First-principles data

| Formula | Case | Functional | Remark | Result |
|---|---|---|---|---|
| gaseous CCl3Br | name: bromotrichloromethane | ωB97M-V//ωB97X-D3(BJ) | - | C 2p component of the MO hosting the attached electron after geometry relaxation of the anion 36 %; Cl 3p component of the MO hosting the attached electron after geometry relaxation of the anion 26 %; Br 4p component of the MO hosting the attached electron after geometry relaxation of the anion 18 %; C 2s component of the MO hosting the attached electron after geometry relaxation of the anion 13 %; fraction of the excess-electron orbital not spanned by the occupied free-atom shells at the anion equilibrium geometry 6 %; rms radius of the added electron's orbital at the anion equilibrium geometry 2.0 Å |
| gaseous CFCl2 | name: dichlorofluoromethyl radical | ωB97M-V//ωB97X-D3(BJ) | - | C 2p component of the MO hosting the attached electron after geometry relaxation of the anion 34 %; Cl 3p component of the MO hosting the attached electron after geometry relaxation of the anion 30 %; C 2s component of the MO hosting the attached electron after geometry relaxation of the anion 24 %; F 2p component of the MO hosting the attached electron after geometry relaxation of the anion 8 %; rms radius of the added electron's orbital at the anion equilibrium geometry 1.7 Å |
| gaseous LaCl3(NCMe) | name: (acetonitrile)trichlorolanthanum | ωB97M-V//ωB97X-D3(BJ) | - | C 2p component of the MO hosting the attached electron after geometry relaxation of the anion 35 %; N 2p component of the MO hosting the attached electron after geometry relaxation of the anion 33 %; C 2s component of the MO hosting the attached electron after geometry relaxation of the anion 11 %; La 5d component of the MO hosting the attached electron after geometry relaxation of the anion 7 %; H 1s component of the MO hosting the attached electron after geometry relaxation of the anion 4 %; fraction of the excess-electron orbital not spanned by the occupied free-atom shells at the anion equilibrium geometry 8 % |
| gaseous CH2I | name: iodomethyl radical | ωB97M-V//ωB97X-D3(BJ) | - | C 2p component of the MO hosting the attached electron after geometry relaxation of the anion 66 %; I 5p component of the MO hosting the attached electron after geometry relaxation of the anion 16 %; C 2s component of the MO hosting the attached electron after geometry relaxation of the anion 14 %; rms radius of the added electron's orbital at the anion equilibrium geometry 1.7 Å |
| gaseous Pt(CO)3 | name: tricarbonylplatinum | ωB97M-V//ωB97X-D3(BJ) | - | C 2p component of the MO hosting the attached electron after geometry relaxation of the anion 64 %; O 2p component of the MO hosting the attached electron after geometry relaxation of the anion 23 %; fraction of the excess-electron orbital not spanned by the occupied free-atom shells at the anion equilibrium geometry 13 %; rms radius of the added electron's orbital at the anion equilibrium geometry 2.4 Å |
| gaseous Cu(CO)2 | name: dicarbonylcopper | ωB97M-V//ωB97X-D3(BJ) | - | C 2p component of the MO hosting the attached electron after geometry relaxation of the anion 61 %; O 2p component of the MO hosting the attached electron after geometry relaxation of the anion 22 %; fraction of the excess-electron orbital not spanned by the occupied free-atom shells at the anion equilibrium geometry 17 %; rms radius of the added electron's orbital at the anion equilibrium geometry 2.3 Å |
| gaseous ZnEt2(py) | name: diethyl(pyridine)zinc | ωB97M-V//ωB97X-D3(BJ) | - | C 2p component of the MO hosting the attached electron after geometry relaxation of the anion 70 %; N 2p component of the MO hosting the attached electron after geometry relaxation of the anion 25 %; fraction of the excess-electron orbital not spanned by the occupied free-atom shells at the anion equilibrium geometry 5 %; rms radius of the added electron's orbital at the anion equilibrium geometry 2.0 Å |
| gaseous iPrCp | name: isopropylcyclopentadienyl radical | ωB97M-V//ωB97X-D3(BJ) | - | C 2p component of the MO hosting the attached electron after geometry relaxation of the anion 98 %; rms radius of the added electron's orbital at the anion equilibrium geometry 1.9 Å |
| gaseous InBr3(C2H4) | name: tribromo(ethylene)indium | ωB97M-V//ωB97X-D3(BJ) | - | C 2p component of the MO hosting the attached electron after geometry relaxation of the anion 75 %; Br 4p component of the MO hosting the attached electron after geometry relaxation of the anion 9 %; In 5s component of the MO hosting the attached electron after geometry relaxation of the anion 7 %; rms radius of the added electron's orbital at the anion equilibrium geometry 2.0 Å |
| gaseous 1-C4F8 | name: octafluoro-1-butene | ωB97M-V//ωB97X-D3(BJ) | - | C 2p component of the MO hosting the attached electron after geometry relaxation of the anion 63 %; F 2p component of the MO hosting the attached electron after geometry relaxation of the anion 16 %; C 2s component of the MO hosting the attached electron after geometry relaxation of the anion 12 %; fraction of the excess-electron orbital not spanned by the occupied free-atom shells at the anion equilibrium geometry 8 %; rms radius of the added electron's orbital at the anion equilibrium geometry 1.7 Å |
| gaseous SiH3(OAc) | name: (acetato)silane | ωB97M-V//ωB97X-D3(BJ) | the ion is at best metastable | C 2p component of the MO hosting the attached electron after geometry relaxation of the anion 46 %; O 2p component of the MO hosting the attached electron after geometry relaxation of the anion 27 %; H 1s component of the MO hosting the attached electron after geometry relaxation of the anion 9 %; C 2s component of the MO hosting the attached electron after geometry relaxation of the anion 7 %; Si 3p component of the MO hosting the attached electron after geometry relaxation of the anion 4 %; fraction of the excess-electron orbital not spanned by the occupied free-atom shells at the anion equilibrium geometry 6 % |
| gaseous Mn(CO)3 | name: tricarbonylmanganese | ωB97M-V//ωB97X-D3(BJ) | a ground state's spin is unsure; spin-contaminated | C 2p component of the MO hosting the attached electron after geometry relaxation of the anion 51 %; O 2p component of the MO hosting the attached electron after geometry relaxation of the anion 25 %; Mn 3d component of the MO hosting the attached electron after geometry relaxation of the anion 17 %; fraction of the excess-electron orbital not spanned by the occupied free-atom shells at the anion equilibrium geometry 6 %; rms radius of the added electron's orbital at the anion equilibrium geometry 1.9 Å |
| gaseous CuF(vtms) | name: fluoro(vinyltrimethylsilane)copper | ωB97M-V//ωB97X-D3(BJ) | - | C 2p component of the MO hosting the attached electron after geometry relaxation of the anion 70 %; Cu 3d component of the MO hosting the attached electron after geometry relaxation of the anion 10 %; Cu 4s component of the MO hosting the attached electron after geometry relaxation of the anion 6 %; fraction of the excess-electron orbital not spanned by the occupied free-atom shells at the anion equilibrium geometry 6 %; rms radius of the added electron's orbital at the anion equilibrium geometry 2.0 Å |
| gaseous Mo(C4H6)(CO)2 | name: (butadiene)dicarbonylmolybdenum | ωB97M-V//ωB97X-D3(BJ) | - | C 2p component of the MO hosting the attached electron after geometry relaxation of the anion 42 %; Mo 4d component of the MO hosting the attached electron after geometry relaxation of the anion 30 %; O 2p component of the MO hosting the attached electron after geometry relaxation of the anion 13 %; Mo 5s component of the MO hosting the attached electron after geometry relaxation of the anion 8 %; fraction of the excess-electron orbital not spanned by the occupied free-atom shells at the anion equilibrium geometry 5 %; rms radius of the added electron's orbital at the anion equilibrium geometry 2.1 Å |
| gaseous RuCp(SiH3)(CO)2 | name: dicarbonyl(cyclopentadienyl)(silyl)ruthenium | ωB97M-V//ωB97X-D3(BJ) | - | C 2p component of the MO hosting the attached electron after geometry relaxation of the anion 37 %; Ru 4d component of the MO hosting the attached electron after geometry relaxation of the anion 32 %; O 2p component of the MO hosting the attached electron after geometry relaxation of the anion 11 %; C 2s component of the MO hosting the attached electron after geometry relaxation of the anion 10 %; fraction of the excess-electron orbital not spanned by the occupied free-atom shells at the anion equilibrium geometry 6 %; rms radius of the added electron's orbital at the anion equilibrium geometry 2.2 Å |
| gaseous SiF4(py) | name: tetrafluoro(pyridine)silicon | ωB97M-V//ωB97X-D3(BJ) | - | C 2p component of the MO hosting the attached electron after geometry relaxation of the anion 76 %; N 2p component of the MO hosting the attached electron after geometry relaxation of the anion 20 %; rms radius of the added electron's orbital at the anion equilibrium geometry 2.0 Å |
| gaseous Rh(SiH3)(CO)4 | name: tetracarbonyl(silyl)rhodium | ωB97M-V//ωB97X-D3(BJ) | - | C 2p component of the MO hosting the attached electron after geometry relaxation of the anion 39 %; O 2p component of the MO hosting the attached electron after geometry relaxation of the anion 21 %; Rh 4d component of the MO hosting the attached electron after geometry relaxation of the anion 13 %; Si 3p component of the MO hosting the attached electron after geometry relaxation of the anion 12 %; C 2s component of the MO hosting the attached electron after geometry relaxation of the anion 7 %; fraction of the excess-electron orbital not spanned by the occupied free-atom shells at the anion equilibrium geometry 4 % |
| gaseous SiH3(Me-amd) | name: (N,N'-dimethylacetamidinato)silane | ωB97M-V//ωB97X-D3(BJ) | the ion is at best metastable | C 2p component of the MO hosting the attached electron after geometry relaxation of the anion 42 %; N 2p component of the MO hosting the attached electron after geometry relaxation of the anion 26 %; H 1s component of the MO hosting the attached electron after geometry relaxation of the anion 14 %; C 2s component of the MO hosting the attached electron after geometry relaxation of the anion 6 %; fraction of the excess-electron orbital not spanned by the occupied free-atom shells at the anion equilibrium geometry 11 %; rms radius of the added electron's orbital at the anion equilibrium geometry 2.1 Å |
| gaseous AgCl(C2H4) | name: chloro(ethylene)silver | ωB97M-V//ωB97X-D3(BJ) | - | C 2p component of the MO hosting the attached electron after geometry relaxation of the anion 77 %; Ag 5s component of the MO hosting the attached electron after geometry relaxation of the anion 14 %; fraction of the excess-electron orbital not spanned by the occupied free-atom shells at the anion equilibrium geometry 4 %; rms radius of the added electron's orbital at the anion equilibrium geometry 2.0 Å |
| gaseous C5Me5 | name: pentamethylcyclopentadienyl radical | ωB97M-V//ωB97X-D3(BJ) | - | C 2p component of the MO hosting the attached electron after geometry relaxation of the anion 89 %; H 1s component of the MO hosting the attached electron after geometry relaxation of the anion 10 %; rms radius of the added electron's orbital at the anion equilibrium geometry 1.9 Å |
| gaseous Ga(acac) | name: (acetylacetonato)gallium | ωB97M-V//ωB97X-D3(BJ) | - | C 2p component of the MO hosting the attached electron after geometry relaxation of the anion 63 %; O 2p component of the MO hosting the attached electron after geometry relaxation of the anion 23 %; H 1s component of the MO hosting the attached electron after geometry relaxation of the anion 9 %; fraction of the excess-electron orbital not spanned by the occupied free-atom shells at the anion equilibrium geometry 5 %; rms radius of the added electron's orbital at the anion equilibrium geometry 2.1 Å |
| gaseous ZnMe2(py) | name: dimethyl(pyridine)zinc | ωB97M-V//ωB97X-D3(BJ) | - | C 2p component of the MO hosting the attached electron after geometry relaxation of the anion 70 %; N 2p component of the MO hosting the attached electron after geometry relaxation of the anion 25 %; fraction of the excess-electron orbital not spanned by the occupied free-atom shells at the anion equilibrium geometry 5 %; rms radius of the added electron's orbital at the anion equilibrium geometry 2.0 Å |
| gaseous Sn(acac) | name: (acetylacetonato)tin | ωB97M-V//ωB97X-D3(BJ) | a ground state's spin is unsure | C 2p component of the MO hosting the attached electron after geometry relaxation of the anion 63 %; O 2p component of the MO hosting the attached electron after geometry relaxation of the anion 20 %; H 1s component of the MO hosting the attached electron after geometry relaxation of the anion 9 %; fraction of the excess-electron orbital not spanned by the occupied free-atom shells at the anion equilibrium geometry 5 %; rms radius of the added electron's orbital at the anion equilibrium geometry 2.1 Å |
| gaseous AlMe3(C2H4) | name: (ethylene)trimethylaluminium | ωB97M-V//ωB97X-D3(BJ) | - | C 2p component of the MO hosting the attached electron after geometry relaxation of the anion 86 %; rms radius of the added electron's orbital at the anion equilibrium geometry 1.8 Å |
| gaseous CCl2 | name: dichloromethylene | ωB97M-V//ωB97X-D3(BJ) | - | C 2p component of the MO hosting the attached electron after geometry relaxation of the anion 74 %; Cl 3p component of the MO hosting the attached electron after geometry relaxation of the anion 21 %; fraction of the excess-electron orbital not spanned by the occupied free-atom shells at the anion equilibrium geometry 4 %; rms radius of the added electron's orbital at the anion equilibrium geometry 1.5 Å |
| gaseous CFI | name: fluoroiodomethylene | ωB97M-V//ωB97X-D3(BJ) | - | C 2p component of the MO hosting the attached electron after geometry relaxation of the anion 81 %; F 2p component of the MO hosting the attached electron after geometry relaxation of the anion 10 %; I 5p component of the MO hosting the attached electron after geometry relaxation of the anion 6 %; rms radius of the added electron's orbital at the anion equilibrium geometry 1.4 Å |
| gaseous IrCl(CO)3 | name: tricarbonylchloroiridium | ωB97M-V//ωB97X-D3(BJ) | - | C 2p component of the MO hosting the attached electron after geometry relaxation of the anion 55 %; O 2p component of the MO hosting the attached electron after geometry relaxation of the anion 22 %; Ir 5d component of the MO hosting the attached electron after geometry relaxation of the anion 8 %; fraction of the excess-electron orbital not spanned by the occupied free-atom shells at the anion equilibrium geometry 9 %; rms radius of the added electron's orbital at the anion equilibrium geometry 2.3 Å |
| gaseous (CF3)2C=CH2 | name: hexafluoroisobutene | ωB97M-V//ωB97X-D3(BJ) | - | C 2p component of the MO hosting the attached electron after geometry relaxation of the anion 89 %; F 2p component of the MO hosting the attached electron after geometry relaxation of the anion 6 %; fraction of the excess-electron orbital not spanned by the occupied free-atom shells at the anion equilibrium geometry 4 %; rms radius of the added electron's orbital at the anion equilibrium geometry 1.8 Å |
| gaseous CH2=C=O | name: ketene | ωB97M-V//ωB97X-D3(BJ) | the ion is at best metastable | C 2p component of the MO hosting the attached electron after geometry relaxation of the anion 41 %; O 2p component of the MO hosting the attached electron after geometry relaxation of the anion 30 %; C 2s component of the MO hosting the attached electron after geometry relaxation of the anion 10 %; H 1s component of the MO hosting the attached electron after geometry relaxation of the anion 8 %; fraction of the excess-electron orbital not spanned by the occupied free-atom shells at the anion equilibrium geometry 11 %; rms radius of the added electron's orbital at the anion equilibrium geometry 1.7 Å |
| gaseous CI | name: iodomethylidyne radical | ωB97M-V//ωB97X-D3(BJ) | - | C 2p component of the MO hosting the attached electron after geometry relaxation of the anion 84 %; I 5p component of the MO hosting the attached electron after geometry relaxation of the anion 14 %; rms radius of the added electron's orbital at the anion equilibrium geometry 1.6 Å |
| gaseous Ge(OH)(acac) | name: (acetylacetonato)(hydroxo)germanium | ωB97M-V//ωB97X-D3(BJ) | - | C 2p component of the MO hosting the attached electron after geometry relaxation of the anion 65 %; O 2p component of the MO hosting the attached electron after geometry relaxation of the anion 20 %; H 1s component of the MO hosting the attached electron after geometry relaxation of the anion 9 %; fraction of the excess-electron orbital not spanned by the occupied free-atom shells at the anion equilibrium geometry 4 %; rms radius of the added electron's orbital at the anion equilibrium geometry 2.1 Å |
| gaseous Rh(hfac)(CO)2 | name: dicarbonyl(hexafluoroacetylacetonato)rhodium | ωB97M-V//ωB97X-D3(BJ) | - | C 2p component of the MO hosting the attached electron after geometry relaxation of the anion 60 %; O 2p component of the MO hosting the attached electron after geometry relaxation of the anion 30 %; F 2p component of the MO hosting the attached electron after geometry relaxation of the anion 4 %; rms radius of the added electron's orbital at the anion equilibrium geometry 2.0 Å |